Computed values

PBEsol + spin-orbit coupling gives SrZnSn (P63/mmc) a resistivity ρ at 300 K of 73 micro-ohm cm. r2SCAN gives the O 1s core level of vanadium dioxide(M) (reference: IrO2, in space group 136) a binding energy relative to the Fermi level of 528.88 eV, a XPS binding energy shift of -1.12 eV, an initial-state core-level shift of -1.42 eV and a screening contribution to the core-level shift of 0.30 eV. r²SCAN + spin-orbit coupling gives p-type carriers in titanium disulfide (TiS2) (R-3m) (remark: The undoped crystal's own electrons and holes change the coefficient by 10 μV/K or more up to 10¹⁹ per cm³ at 300 K, up to 10²⁰ at 600 K and up to 10²⁰ at 900 K, and the second set's often at heavier doping and lower temperature too. Those values hang on the gap, and on giving electrons and holes the same relaxation time. r2SCAN usually makes a gap too narrow. HSE06 gives these bands a gap of 0.61 eV) a maximum S²σ/τ at 300 K of 10 ×10¹⁰ W/(m K² s), a maximum S²σ/τ at 600 K of 27 ×10¹⁰ W/(m K² s) and a maximum S²σ/τ at 900 K of 49 ×10¹⁰ W/(m K² s). r²SCAN + spin-orbit coupling gives electrons as charge carriers in Ba2SiN2 (Cmce) (remark: The undoped crystal's own electrons and holes change the coefficient by 10 μV/K or more up to 10²⁰ per cm³ at 300 K, up to 10²⁰ at 600 K and up to 10²¹ at 900 K, and the second set's often at heavier doping and lower temperature too. Those values hang on the overlap, and on giving electrons and holes the same relaxation time. r2SCAN can close a real gap) a Seebeck coefficient (1e+18 cm⁻³ doping, 600 K) of -5 μV/K, a Seebeck coefficient (1e+19 cm⁻³ doping, 600 K) of -8 μV/K, a Seebeck coefficient (1e+20 cm⁻³ doping, 600 K) of -34 μV/K and a Seebeck coefficient (1e+21 cm⁻³ doping, 600 K) of -52 μV/K. r²SCAN + spin-orbit coupling gives holes in Au2SnS3 (Cmc21) a Seebeck coefficient (1e+18 cm⁻³ doping, 900 K) of 640 μV/K, a Seebeck coefficient (1e+19 cm⁻³ doping, 900 K) of 446 μV/K, a Seebeck coefficient (1e+20 cm⁻³ doping, 900 K) of 254 μV/K and a Seebeck coefficient (1e+21 cm⁻³ doping, 900 K) of 102 μV/K. r²SCAN+U predicts that NiB4O7 (Cmcm) has an rms displacement u_rms of O along [100] at T = 298 K of 0.059 Å, a root mean square displacement (RMSD) of O along the crystallographic b axis at 298 K of 0.060 Å and a square root of the c-axis mean-square displacement (MSD) of O at 298 K of 0.056 Å. r2SCAN gives cubic Laves phase NbCo2 a highest phonon frequency ω_max of 366 cm⁻¹, a ⟨ω_ph⟩ of 195 cm⁻¹, a Debye characteristic temperature from the first moment of the phonon spectrum of 375 K, a maximum phonon gap width Δω_max of 0 cm⁻¹, a vibrational energy at 0 K of 36.3 meV per atom and a gravimetric heat capacity at constant volume (298 K) of 0.327 J/(g K). Experimentally, it has a Debye temperature of 495 K (MgCu2 type, calorimetric, extrapolated to 0 K). HSE06 gives NH4LiBeF4 (Pna21) an ε_inf of 1.83, a refractive index (RI) of 1.35, a linear birefringence of 0.007, a below-bandgap Fresnel reflectance of 0.022 and an electronic part of the polarisability (α_el) of 5.13 Å³ per formula unit.